WC predicts that TaNbN2 (space group P-6m2) (+3.6% uniaxial strain along [1-100], other dimensions held) has an E(ε) − E(0) of 26.07 meV atom⁻¹ and a tension-positive uniaxial stress of 20.87 GPa.
PBEsol gives orthorhombic AlGa2As3 (space group Imm2) ((001)-plane biaxial strain: -1%) an E(ε) − E(0) of 1.722 meV atom⁻¹ and a mean biaxial stress (tension positive) of -1.162 GPa.
PET-MAD-S 1.6 (machine-learned potential) predicts that wurtzite AlN (space group P63mc) (-0.8% uniaxial strain along [11-20]) has an E(ε) − E(0) of 0.650 meV atom⁻¹ and a tension-positive uniaxial stress of -2.609 GPa.
PET-OMat-S (machine-learned potential) predicts that tetragonal Al3PAs2 (space group I-4m2) (+1.2% uniaxial deformation along [001]) has an E(ε) − E(0) of 0.779 meV atom⁻¹ and a tension-positive uniaxial stress of 0.933 GPa.
PET-MAD-S 1.6 (machine-learned potential) predicts that hexagonal Bi3Ni4Sb (space group P-6m2) (-3% uniaxial deformation along [1-100]) has an E(ε) − E(0) of 5.956 meV atom⁻¹ and a tension-positive uniaxial stress of -3.506 GPa.
PET-OMAD-S (machine-learned potential) gives orthorhombic WGeSi (space group Cmcm) ((010)-plane biaxial strain: -1%) an E(ε) − E(0) of 3.939 meV atom⁻¹ and a mean biaxial stress (tension positive) of -4.568 GPa.
r²SCAN predicts that trigonal SiGe3 (space group P3m1) (+1.5% biaxial strain parallel to (0001), zero out-of-plane strain) has an E(ε) − E(0) of 6.158 meV atom⁻¹ and a mean biaxial stress (tension positive) of 2.881 GPa.
SevenNet-l3i5 (machine-learned potential) gives Ga6AlN7 (space group C2/m) (+1% biaxial strain in the (100) plane, other dimensions held) an E(ε) − E(0) of 2.853 meV atom⁻¹ and a mean biaxial stress (tension positive) of 4.657 GPa.
SevenNet-l3i5 (machine-learned potential) gives HgZn5Se6 (space group Pm) (+2% biaxial strain in the (001) plane, other dimensions held) an E(ε) − E(0) of 7.332 meV atom⁻¹ and a mean biaxial stress (tension positive) of 2.268 GPa.
PBE predicts that cubic perovskite TaKO3 (-4.5% [111] uniaxial strain, lateral dimensions fixed) has an E(ε) − E(0) of 28.89 meV atom⁻¹ and a tension-positive uniaxial stress of -15.85 GPa.
LDA gives trigonal In2PAs (space group P3m1) (-0.5% uniaxial deformation along [0001]) an E(ε) − E(0) of 0.201 meV atom⁻¹ and a tension-positive uniaxial stress of -0.520 GPa.
PBE predicts that cubic perovskite PbCsF3 ((001)-plane biaxial strain: -1.5%) has an E(ε) − E(0) of 3.868 meV atom⁻¹ and a mean biaxial stress (tension positive) of -1.492 GPa.
PET-OMAD-S (machine-learned potential) predicts that monoclinic AlIn3Cu4O8 (space group P2/m) (+0.5% uniaxial deformation along [001]) has an E(ε) − E(0) of 0.241 meV atom⁻¹ and a tension-positive uniaxial stress of 1.207 GPa.
PBE+D3(BJ) predicts that hexagonal MgS (space group P6_3mc) ((0001)-plane biaxial strain: -1%) has an E(ε) − E(0) of 1.499 meV atom⁻¹ and a mean biaxial stress (tension positive) of -1.053 GPa.
PET-OMat-S+D3(BJ) (machine-learned potential) predicts that trigonal Mo4S3Se3Te2 (space group P3m1) ((0001)-plane biaxial strain: +0.8%) has an E(ε) − E(0) of 1.715 meV atom⁻¹ and a mean biaxial stress (tension positive) of 1.702 GPa.
r²SCAN predicts that tetragonal Ti2SrBaO6 (space group I4mm) ((001)-plane biaxial strain: -2.4%) has an E(ε) − E(0) of 14.94 meV atom⁻¹ and a mean biaxial stress (tension positive) of -7.793 GPa.
rigid-ion Morse (force field) gives SnSiO4 (space group Cmmm) (-1% biaxial strain in the (001) plane) an E(ε) − E(0) of 3.154 meV atom⁻¹ and a mean biaxial stress (tension positive) of -5.064 GPa.
PBEsol gives orthorhombic GeSi2O6 (space group C222) ((100)-plane biaxial strain: -1%) an E(ε) − E(0) of 1.608 meV atom⁻¹ and a mean biaxial stress (tension positive) of -1.585 GPa.
Stillinger-Weber (force field) gives wurtzite GaN (space group P6_3mc) (-1.2% uniaxial deformation along [1-100]) an E(ε) − E(0) of 1.451 meV atom⁻¹ and a tension-positive uniaxial stress of -3.279 GPa.
PBE gives trigonal In6NP3Sb2 (space group P3m1) (-2.4% [1-100] uniaxial strain, lateral dimensions fixed) an E(ε) − E(0) of 4.287 meV atom⁻¹ and a tension-positive uniaxial stress of -2.045 GPa.
GFN1-xTB (tight binding) gives orthorhombic Al4PAs3 (space group Amm2) (applied [001]–[010] shear of +3.6%) an E(ε) − E(0) of 3.588 meV atom⁻¹ and a tangential stress of 1.478 GPa.
MACE-MPA-0 (machine-learned potential) predicts that Ga5AlP6 (space group Cm) (+4.5% biaxial strain in the (001) plane, other dimensions held) has an E(ε) − E(0) of 47.50 meV atom⁻¹ and a mean biaxial stress (tension positive) of 7.273 GPa.
PET-MAD-S 1.6 (machine-learned potential) predicts that rock-salt TiN (+2% biaxial strain parallel to (001), zero out-of-plane strain) has an E(ε) − E(0) of 14.43 meV atom⁻¹ and a mean biaxial stress (tension positive) of 11.48 GPa.
SevenNet-l3i5 (machine-learned potential) predicts that trigonal SnCdCu2O4 (space group P-3m1) (-3% uniaxial deformation along [1-100]) has an E(ε) − E(0) of 3.380 meV atom⁻¹ and a tension-positive uniaxial stress of -2.321 GPa.